Computed values

| Formula | Space group | Case | Functional | Remark | Surface energy [J/m²] | lab value |
|---|---|---|---|---|---|---|
| barium iron oxide BaFeO3 | I4/mmm | (111)-oriented surface | r²SCAN | - | 0.8 | - |
| zinc beryllium sulfide ZnBe2S3 | Cmc21 | (310)-oriented surface | r2SCAN+rVV10 | - | 0.7 | - |
| manganese nickel gallium antimonide MnNi12Ga2Sb | I4/mmm | (101)-oriented surface | r²SCAN | - | 2.0 | - |
| titanium aluminum germanide Ti2Al5Ge | P-4m2 | (001)-oriented surface | r²SCAN | - | 1.8 | - |
| Re3MnGa2Al2Si4 | P4mm | (100) surface, no spin | r²SCAN | may be polar | 2.2 | - |
| NiPdF8 | C2 | (111) surface, no spin | r2SCAN+rVV10 | may be polar | 0.9 | - |
| magnesium titanium tantalum nitride Mg4TiTaN6 | C2 | (131)-oriented surface | r²SCAN | - | 0.9 | - |
| ordered NiGe0.75Si0.25 | P21/m | (102)-oriented surface, without spin polarization | r²SCAN | - | 1.6 | - |
| Cd2Si2AsP3 | C2 | (210) surface | r²SCAN | - | 0.8 | - |
| sodium lithium aluminum telluride Na2LiAl13Te20 | P1 | (1-11)-oriented surface | r²SCAN | - | 0.2 | - |
| Ta36AuSi17C18 | R3m | (10-14)-oriented surface | r²SCAN | - | 2.5 | - |
| rutile (TiO2) | - | (110)-oriented surface | r²SCAN | - | 0.8 | TiO2 (rutile, P42/mnm): mean surface energy = 2.2 J/m² (surface enthalpy) |
| BaSrTeSe | R3m | (10-14)-oriented surface | r2SCAN+rVV10 | - | 0.4 | - |
| Ca27PdC27Se8 | P-6m2 | (10-10)-oriented surface | r²SCAN | may be polar | 0.9 | - |
| Li4Ca3Si2N6 | C2/m | (100)-oriented surface | r²SCAN | - | 1.3 | - |
| magnesium zinc platinum oxide Mg3Zn5Pt4O16 | Cm | (021)-oriented surface | r²SCAN | may be polar | 1.4 | - |
| Pt4Cu2ZnAl | P4/mmm | (112) surface | r²SCAN | - | 1.6 | - |
| yttrium nickel gallium germanide YNiGa3Ge | I4mm | (116)-oriented surface, without spin polarization | r²SCAN | - | 1.0 | - |
| Bi3SbO8 | P-1 | (110)-oriented surface | r²SCAN | - | 0.7 | - |
| MnPtAu intermetallic | Imm2 | (013)-oriented surface | r²SCAN | - | 1.3 | - |
| sodium strontium samarium oxide NaSrSmO3 | Imm2 | (010)-oriented surface | r²SCAN | - | 0.7 | - |
| Ba9Ca3La4Fe8O30 | P1 | (100)-oriented surface | r2SCAN+U | may be polar | 1.2 | - |
| copper gallium tungsten oxide Cu3Ga2W2O12 | Pn-3 | (100)-oriented surface | r2SCAN+U | may be polar | 1.3 | - |
| MoTeSe | R3m | (10-14) surface | r2SCAN+rVV10 | may be polar | 0.9 | - |